Simulation summary

- MgZn5O6 (space group P31m): the study of doping limits (r2SCAN, against HSE06's band edges) p-type dopability limit above the valence band edge 0.18 eV, n-type pinning energy below the CBM -1.51 eV
- Sn3GeO8 (space group C2/c): the study of doping limits (r2SCAN, against HSE06's band edges) p-type dopability limit above the valence band edge 1.23 eV, n-type pinning energy below the CBM -2.06 eV